First-principles data

In₂AlN₂As (space group Imm2), Hg atom occupying an In lattice site, 1 in 10 by r2SCAN+SOC -> substitution energy E_sub 2.02 eV
YPt₂Cu₂ (space group I4/mmm), (1 0 0) facet, 7.5 Å film by r²SCAN -> surface energy γ 1.55 J/m²
Ta₅NbW₃Ru₃ (space group Pm), neutral Ru vacancy (site 1 of 3), 24-atom cell, from the pure elements by HSE (remark: doubtful: it includes the strain energy of another functional's geometry) -> defect formation enthalpy ΔHf 3.82 eV
1T-VS2 (space group P-3m1) by HSE06+D3(BJ) -> near-Fermi-level density of states (DOS, window half-width ≈ 0.4 eV) 0.057 states/eV per atom, spin polarization P close to the Fermi level 57.45 %, highest spin magnetic moment among all atomic sites 1.157 μB